Calculated properties

C5H4N2O2 (space group P2_1/m) was studied in r²SCAN+D3(BJ) (remark: doubtful), where its electron effective mass equals 2.94 m₀.
Within MS0, strontium hafnium selenide (space group I4/mcm) is found to have an electron effective mass of 0.33 m₀.
C4H5N2O3P (space group P2_1/c) was studied in DFT (LDA), where its electron effective mass equals 2.92 m₀.
CaF2 (space group Fm-3m) (+1% uniaxial strain along [111]) was studied in WC, where its electron effective mass equals 0.55 m₀.